DFT results

crystal, symmetry, system, functional, remark, highest Γ-point phonon frequency [cm-1]
hexagonal Pt3InSb, No. 187, -, DFT-PBEsol, without LO-TO splitting, 209
tetragonal MgCd4Te5, No. 119, -, DFT-r2SCAN, without LO-TO splitting, 267
rhombohedral NaCuF6, No. 166, P = 1.5 GPa, DFT-PBEsol, without LO-TO splitting, 633
monoclinic Si2GeSn, No. 8, -1.5% [010] uniaxial strain, GFN1-xTB (tight binding), without LO-TO splitting, 476